Crystal	Symmetry	Method	Remark	Excess enthalpy over a mechanical mixture of P4/nmm MgAgBi and P4/nmm MgAgSb [meV per atom]
Mg2Ag2BiSb	Imma	HISS	doubtful: it includes the strain energy of another functional's geometry	5.984